Simulation summary

Formula & Symmetry & Method & Result & experimental value \\
\hline
AuTlS2 & P4/mbm, tetragonal & HSE06 & enthalpy of formation -0.2 eV/atom & - \\
Rh2TeS2 & Pbcn, orthorhombic & r2SCAN & volumetric mass density 7.37 g/cm^3; energy relative to competing phases 112 meV/atom; cohesive energy (E_coh) 4.27 eV/atom & - \\
PbFe2(AsO4)2(OH)2 & C2/m & r2SCAN+U & volumetric mass density 5.30 g/cm^3; energy relative to competing phases 5 meV/atom & PbFe2(AsO4)2(OH)2 (carminite, Cccm): density 5.22 g/cm³ (natural mineral, minor P and S) \\
AuNaK2Te2 & Ibam, orthorhombic & PBE & enthalpy of formation -0.8 eV/atom & - \\
Au2CdSiTe4 & I222, orthorhombic & r2SCAN+rVV10 & enthalpy of formation -0.1 eV/atom & - \\
NbTi4S5 & P-6m2, hexagonal & r2SCAN & volumetric mass density 4.92 g/cm^3; energy relative to competing phases 12 meV/atom; cohesive energy (E_coh) 5.53 eV/atom; density of states at the Fermi level 0.43 per eV per atom & - \\
iron oxyhydroxide & R3m, rhombohedral & r2SCAN+rVV10 & enthalpy of formation -1.4 eV/atom & FeO(OH) (α, goethite, Pnma): formation enthalpy -133.6 kcal/mol \\
W2NaRb2CsO8 & P-3m1, trigonal & r2SCAN & atomic volume 19 A^3/atom & - \\